Computed values

With PET-OMat-S (machine-learned potential), we obtain for Mg₄SSe₃ (space group No. 187) a volume per atom of 24.3 A^3/atom. With GGA-PBE, we obtain for TaNbC₂(112̄0) surface (space group No. 187) (4.7 Å thick) a specific surface energy of 3.24 J/m2. Calculations on the (100) surface of SiGe (space group Pmma) (3.9 Å film, hydrogen-capped) with GGA-PBEsol yield a theoretical bandgap of 2.10 eV. Measurements on Si0.5Ge0.5 (alloy, amorphous) find an optical gap of 1.45 eV (film, hydrogenated a-Si,Ge:H, about 50 at.% Ge, glow discharge, Tauc plot). With HSE06 hybrid DFT, we obtain for rock-salt muriate of potash(001) surface (9.4 Å thick) a CBM depth below vacuum of 1.01 eV. Experiment gives KCl (Fm-3m) an electron affinity of 0.413 eV.